| Compound | Space group | Case | expt. | Functional | Remark | Result |
|---|---|---|---|---|---|---|
| Ruddlesden-Popper Ba2ZrO4 | I4/mmm | Ca substituting for Ba, 1 in 10 | - | RS-DDH | - | calculated widest gap near the Fermi level 5.342 eV; calculated gap between filled and empty levels 5.342 eV |
| kesterite CZTSe | - | Mo incorporated on the Sn sublattice (MoSn), sublattice concentration 1/4 | undoped Cu2ZnSnSe4 (kesterite, I-4): band gap 1.05 eV (300 K, direct) | HSE06 | - | calculated widest gap near the Fermi level 1.118 eV; calculated gap between filled and empty levels 1.118 eV; net spin moment of the cell 2 μB; largest spin moment on one atom 1.513 μB |
| rhombohedral Cr3GaSe8Zn2 | R-3m | neutral vacant Zn site (VZn), 28-atom simulation cell | - | PBE0 | not the ground state; doubtful: the moment doesn't fit the electron count, so bands are partly filled on this k-mesh | calculated widest gap near the Fermi level 0.454 eV; calculated gap between filled and empty levels 0.000 eV; net spin moment of the cell 16.25 μB; largest spin moment on one atom 3.163 μB |
| ilmenite cadmium metastannate | - | Rh incorporated on the Sn sublattice (RhSn), sublattice concentration 1/8 | undoped CdSnO3 (ilmenite, R-3): band gap 3.07 eV | HSE06 | doubtful | calculated widest gap near the Fermi level 1.794 eV |
| monoclinic Cd2SSe2Zn | Pm | - | - | B3PW91 | - | calculated widest gap near the Fermi level 2.025 eV; calculated gap between filled and empty levels 2.025 eV |
| orthorhombic AlGa2Sb3 | Pmm2 | Mg incorporated on the Ga sublattice (MgGa) (site 2 of 3), dopant: Mg, 6.25% | - | r2SCAN | - | calculated widest gap near the Fermi level 0.613 eV; calculated gap between filled and empty levels 0.000 eV |
| cubic Ag4O4STe | P213 | C incorporated on the S sublattice (CS), sublattice concentration 1/4 | - | HSE06 | - | calculated widest gap near the Fermi level 0.808 eV; calculated gap between filled and empty levels 0.000 eV; net spin moment of the cell 2 μB; largest spin moment on one atom 0.284 μB |
| orthorhombic Mg4SSe3 | Pmn21 | Cl incorporated on the S sublattice (ClS), sublattice concentration 1/4 | - | PBEsol | - | calculated widest gap near the Fermi level 2.515 eV; calculated gap between filled and empty levels 0.000 eV |